When the reaction SiCl3CH3* → CH3* + SiCl3* on Si-terminated HfSi(210) (axes b < c < a) is calculated with harmonic transition-state theory on r2SCAN+rVV10//rev-vdW-DF2 (remark: the same calculation in rev-vdW-DF2 missed its lab check on barriers; only an estimate, as no saddle converged), the 200 °C forward rate constant, log10(k/s⁻¹) is 0.9, the 300 °C forward rate constant, log10(k/s⁻¹) is 2.8, the 400 °C forward rate constant, log10(k/s⁻¹) is 4.0, the common logarithm of the rate constant of the back reaction in s⁻¹ per site, at 300 °C and unit coverages is -1.7 and the log10 of the reaction probability per gas-surface collision at 300 °C is -7.3. We ran PBEsol on r2SCAN geometries on the model's 2 W atoms bonded to six W and three O in the electrode in a stack of a-Al2O3 between two W(110) contacts (6.2 extra O/nm²) (remark: atoms' shifts narrowly missed their lab check; one small model of the interface; the stack has a lower, rebuilt form) and found that its average initial-state W 4f chemical shift from the mean binding energy in the electrode interior is 0.70 eV, its min. initial-state W 4f BE shift vs. the mean BE inside the electrode is 0.65 eV and its highest W 4f binding energy shift in the initial-state approximation, relative to the average binding energy in the electrode interior is 0.76 eV. When Pt (Fm-3m) is measured, the mean surface energy is 2.28 J/m² (at the melting point). When a (775)-oriented surface of cubic Pt (Fm-3m) (unreconstructed (111) vicinal) is calculated with LDA on rescaled PBEsol geometries (remark: not checked against measurements), the γ_surf is 2.09 J/m². We ran LDA on parallel-stacked 4-layer MoS2 with an AbA BcB AbA BcB sequence (site letters run upward through the stack, cations lowercase and anions uppercase) (remark: not checked against measurements) and found that its perpendicular separation of neighbouring atomic planes across the gap between layers 1 and 2 from the bottom is 2.891 Å, its perpendicular separation of neighbouring atomic planes across the gap between layers 2 and 3 from the bottom is 2.898 Å and its perpendicular separation of neighbouring atomic planes across the gap between layers 3 and 4 from the bottom is 2.893 Å. We ran DD-PBE0 on HSE06 geometries on a Ru atom occupying an In lattice site in cubic In2O3 (charge +2, spin 3/2, on the In site with 6 O at a mean 2.18 Å, about S6 symmetry, nucleus: In with 6 O at 2.11 to 2.24 Å, 3.85 Å from the atom with the most spin, mean of 6 alike) and found that its ¹¹⁵In nuclear quadrupole coupling constant is -139 MHz and its net unpaired spin inside the atomic Voronoi polyhedron is 0.002 electrons. We ran transition-state theory on ωB97M-V//r2SCAN+rVV10 on the reaction O-SiH3* + H2O2 → O-SiH2(OOH)* + H2 (co-reactant's ligand exchange; following O-H* + SiH3(NiPr2) → O-SiH3* + HNiPr2; the grafted Si is bonded to one O of the surface) on α-cristobalite SiO2(101) surface with a single-silanol density of 4.9 nm⁻² (surface supercell of 1.63 nm²) (remark: r2SCAN+rVV10 missed its lab check on barriers; a lower path may exist) and found that its log10 r (r in s⁻¹ per free site), from the gas phase at 1 Torr and 100 °C is -10.4, its log10 r (r in s⁻¹ per free site), from the gas phase at 1 Torr and 200 °C is -8.3, its log10 r (r in s⁻¹ per free site), from the gas phase at 1 Torr and 300 °C is -6.9, its log10 r (r in s⁻¹ per free site), from the gas phase at 1 Torr and 400 °C is -5.9, its log10 k_ads→TS (k in s⁻¹) at 100 °C is -6.9 and its log10 k_ads→TS (k in s⁻¹) at 200 °C is -3.1. We ran harmonic transition-state theory on rev-vdW-DF2 on the reaction Ru(EtCp)* → Ru(cyclo[C(CH2CH2)CHCHCHCH])* + H* on Ru(10-11) (remark: this method missed its lab check on barriers) and found that its 200 °C forward rate constant, log10(k/s⁻¹) is 7.0, its 300 °C forward rate constant, log10(k/s⁻¹) is 7.9, its 400 °C forward rate constant, log10(k/s⁻¹) is 8.6 and its common logarithm of the rate constant of the back reaction in s⁻¹ per site, at 300 °C and unit coverages is 5.6. When a complex of a C atom occupying a N lattice site and an O atom occupying a N lattice site in β-N4Si3 (P6_3/m) (q = 0, point group Cs) is calculated with PBEsol at r2SCAN's lattice, the mean C–Si distance (defect C to 3 Si neighbours) is 1.745 Å and the mean O–Si distance (defect O to 2 Si neighbours) is 1.763 Å. We ran r2SCAN+rVV10//rev-vdW-DF2 on CH3 adsorbed on the Mo/N-terminated (001) surface of β-Mo2N (remark: the same calculation in rev-vdW-DF2 missed its lab check) and found that its binding energy to the surface (negative if bound) is -2.20 eV and its E_f (vs. CH4(g), H2(g)) is 0.15 eV. When the gas-phase reaction MoOCl3 + SiH4 → Mo(O)HCl2 + SiH3Cl is calculated with PBE0-D3(BJ) (remark: not checked against measurements), the heat of reaction at 298 K (ΔH, negative if exothermic) is 7.9 kJ/mol and the entropy of reaction, ΔS_rxn (T = 298 K, P = 1 bar) is 14 J/(mol K). We ran optB88-vdW//r2SCAN+rVV10 on the reaction APTES → C9H22NO3Si* + H* (by N-H scission; APTES = (3-aminopropyl)triethoxysilane) on amorphous Al2O3 with 7.2 OH per nm² (1.11 nm² cell) (remark: r2SCAN+rVV10 missed its lab check on barriers; crowded by its periodic images; one patch of a glass that a learned potential made; the slab has a lower form) and found that its activation energy E_a referenced to the adsorbed state is 1.52 eV and its apparent barrier (transition state vs. separated reactants) is -0.97 eV. When I in place of one Si atom 0.4 Å below the Si-terminated ZrSi2(021) surface (axes c < a < b, I relaxes off the site) is calculated with RPBE on rescaled rev-vdW-DF2 geometries (remark: the same calculation in rev-vdW-DF2 missed its lab check on pure metals), the E_sub (I from HI(g) − ½H2(g), Si to Si(s)) is -1.06 eV and the E_seg (vs. equivalent site 5.3 Å deep, negative when this site is preferred) is -3.67 eV. When zinc blende Al0.75Sc0.25N with Mg on 18.8% of the cation sites and compensating vacancies on 6.25% of the N sites (stress-free, one quasi-random Al27Sc12Mg9N45 cell) is calculated with r2SCAN+rVV10, the Bader charge of Al (average) is 2.46 e, the Bader charge of Sc (average) is 1.86 e, the Bader charge of Mg (average) is 1.65 e and the Bader charge of N (average) is -2.31 e. We ran transition-state theory on HSE06-D3(BJ)//r2SCAN+rVV10 on the etch step (*Ge)(*GeH)(*Si)SiH + HF(g) → (*Ge)(*GeH)SiHF + *SiH (HF breaking the Si-Si back bond) on (2×1) Si0.5Ge0.5(100) with one hydrogen atom chemisorbed on each atom of the surface dimers (Si site, nearest neighbors before the step: H 1.49 Å, Si 2.36 Å, Ge 2.40 Å, Ge 2.45 Å, bond broken: 2.36 Å, cell area: 1.22 nm²) (remark: r2SCAN+rVV10 missed its lab check on barriers; one random arrangement of the alloy) and found that its log₁₀ of the barrier-crossing rate (s⁻¹ per free site) from the gas phase at 25 °C and 1 Torr is -22.4, its log₁₀ of the barrier-crossing rate (s⁻¹ per free site) from the gas phase at 250 °C and 1 Torr is -11.4, its log₁₀ of the barrier-crossing rate (s⁻¹ per free site) from the gas phase at 600 °C and 1 Torr is -5.4, its log10 of the elementary-step rate constant in s⁻¹ from the adsorbed state at T = 25 °C is -16.1 and its log10 of the elementary-step rate constant in s⁻¹ from the adsorbed state at T = 250 °C is -4.0. When an In atom (neighbours O at 2.16, 2.20, 2.34, 2.44 and 2.47 Å; nearest metal Ga at 3.06 Å; 2.06 Å from the defect) with the most spin in its sphere at an O vacancy (charge +1; the missing O was bonded to 1 In and 3 Zn; nearest metals In at 2.1 Å, Zn at 2.1 Å, Zn at 2.4 Å, Zn at 3.0 Å and Zn at 3.1 Å) in low-density amorphous InGaZnO4 (4.75 g/cm³) is calculated with LAK on r2SCAN geometries (remark: a learned potential made the glass; it may ionize in a larger cell; this form is never the stable one in HSE06), the s-orbital spin population in the atom's PAW sphere is 0.164 electrons, the n_p↑ − n_p↓ within the atomic PAW sphere is 0.053 electrons and the d component of the site-projected spin magnetisation (PAW sphere) is 0.001 electrons. We ran r2SCAN (VASP) on B_Ge at the ESF on the (111) plane in cubic Ge (Fd-3m) (q = 0, including its carrier, as in heavily doped material) and found that its relaxation volume at a bulk-like site far from the fault plane is -22.4 Å³. When the gas-phase reaction CH3CHCH2 → CH2CHCH2 + H is calculated with RPBE//PBE0-D3(BJ), the ΔH_rxn at 298 K is 336.1 kJ/mol. We ran r2SCAN on H at an interstitial site in a-Ga2O3 (180-atom supercell, sample 1) (remark: a learned potential made the glass; the activation energy is too high, to judge by measurements) and found that its long-range E_m from the lowest-energy site in the +1 charge state is 1.37 eV. When Al(CH3)I adsorbed on Al3Sc(111) exposing both Al and Sc atoms is calculated with optB88-vdW//rev-vdW-DF2 (remark: the same calculation in rev-vdW-DF2 missed its lab check), the ΔE_f [Al(s), CH4(g), HI(g), H2(g) reference] is -1.91 eV. When gaseous Ir(C4H6)⁻ (singlet, anion of: (butadiene)iridium) is calculated with ωB97X-D3(BJ), the E_ZPE is 2.308 eV. When tetragonal B2Co2Y (I4/mmm) ((100) single crystal, transport along [010], fully diffuse surface scattering (p = 0)) is calculated with r2SCAN + a Boltzmann size-effect model (remark: not checked against measurements; its bulk resistivity comes from a calculation that missed its lab check), the resistivity of a 5 nm wide square wire at 295 K is 53.9 μΩ cm, the resistivity of a 10 nm wide square wire at 295 K is 33.6 μΩ cm and the resistivity of a 20 nm wide square wire at 295 K is 23.4 μΩ cm. When H at the asymmetric 52.2° grain boundary (3 -4 0)/(2 -11 10) (Σ75) in fcc Rh (lowest arrangement found, 3.69 solute atoms per nm²) is calculated with LAK + Landauer transport (remark: the same calculation in r2SCAN missed its lab check on pure metals' clean boundaries), the solute contribution to the specific grain boundary resistance is 0.015 fΩ m², the ASR (area-specific resistance) is 0.417 fΩ m², the R̄ (incident from (3 -4 0) grain) is 49.6 %, the R̄ (incident from (2 -11 10) grain) is 49.2 % and the G/A (Landauer) is 1.184 ×10¹⁵ S/m². When the gas-phase dissociative electron attachment e⁻ + C2H3F → CHF=CH + H⁻ (parent molecule: fluoroethylene) is calculated with r2SCAN-D4//ωB97X-D3(BJ) (remark: not checked against measurements), the E_th (thermochemical, 0 K) is 4.01 eV. When a complex of an O-on-N antisite and H in an interstitial position in sinoite (N2OSi2) (charge -1, spin 1/2, about C1 symmetry, nucleus: Si with 1 O at 1.76 Å, 3 N at 1.77 to 1.82 Å and 1 Si at 2.48 Å, with the most spin) is calculated with r2SCAN on HSE06 geometries (remark: this charge is never the stable one; the isotropic part lacks core polarization), the isotropic part of the ²⁹Si hyperfine tensor is -467 MHz and the anisotropic part b of the silicon-29 hyperfine interaction (where A∥ = a + 2b) is -28.4 MHz. We ran RPBE + Boltzmann transport on orthorhombic NiSi (Pmmn) (cell chosen so that a < b) (remark: the same calculation in r2SCAN missed its lab check) and found that its ρ_a(673 K), phonon-limited is 31.3 μΩ cm, its ρ_ph along the b axis at 673 K is 29.9 μΩ cm, its phonon-limited electrical resistivity along c at 673 K is 19.3 μΩ cm and its ρ_ph,avg at 673 K (average over directions) is 25.6 μΩ cm. We ran r2SCAN+rVV10 on AlHMe2 adsorbed on bare Cu(111) (coverage 1.14 per nm², intact) and found that its Bader charge on the adsorbate (net, positive for electron loss) is 0.23 e and its change in work function on adsorption (ΔΦ) is -0.21 eV. When Ga on C's site in 4H-SiC (P63mc) (4H polytype, hexagonal (h) C site, charge +1, 2 unpaired electrons) is calculated with PBEsol (remark: its small supercell probably lowers the symmetry; from a small supercell, whose images affect the defect strongly; sensitive to a small gap between the defect's levels), the bond-stretching force constant k between Ga and its nearest Si neighbor is 14.6 eV/Å², the bond-stretching force constant between gallium and each of its 2nd to 3rd closest silicon atoms is 10.2 eV/Å² and the spring constant along the line from gallium to the 4th closest silicon atom is 11.1 eV/Å². When ZrSb (P213) (r2SCAN structure) is calculated with PBEsol, the ρ₀λ product (constant mean free path approximation) is 19.0 ×10⁻¹⁶ Ω m². When aqueous [MoO3(C3H2O4)(H2O)]²⁻ (distorted octahedral, singlet, ligand bound by 2 carboxyl O; ligand, in any protonation state: malonate) is calculated with B3LYP-D4/C-PCM with no outer waters, the bond length r(O-H) at the H bearing the most positive charge is 0.971 Å, the zero-point vibrational energy (ZPVE) is 230.3 kJ/mol and the CN_Mo is 6. When the reaction cyclo[CH(SiH2)CHCHCHCH]* → cyclo[CH(SiH)CHCHCHCH]* + H* on Si-terminated MnP-type RhSi(011) (axes b < a < c) is calculated with rev-vdW-DF2, the Si-H bond length in the transition state (breaking bond) is 2.76 Å, the modulus of the imaginary harmonic frequency of the transition structure on a rigid slab is 353 cm⁻¹, the net charge on the adsorbate at the saddle point (Bader partitioning) is -0.80 e and the ZPE correction to the forward barrier is -0.08 eV. We ran HSE06 (relaxed in HSE06) on hydrogen interstitial defect in amorphous In-Ga-Zn oxide of metal composition In:Ga:Zn = 4:2:3 (N = 168 atoms, sample 6, E_F − E_CBM = 0, with respect to ½H2) (remark: a learned potential made the glass; not checked against measurements) and found that its E_f at the most stable site (q = +1) is -1.05 eV and its formation energy at the energetically preferred site for net charge -1, taking only the hydride form for the -1 state is 0.68 eV. We ran DD-RSH-CAM on W in an interstitial position in baddeleyite-type HfO2 (remark: a lower state may be missing; spin-orbit coupling matters here, and is left out; less sure for a partly filled d or f shell; a charge may not be stable; this method missed its lab check) and found that its (5+/4+) thermodynamic transition level above the valence band edge is 2.64 eV, its (5+/4+) thermodynamic transition level below the conduction band edge is 4.15 eV, its (4+/3+) thermodynamic transition level above the valence band edge is 2.83 eV and its (4+/3+) thermodynamic transition level below the conduction band edge is 3.95 eV.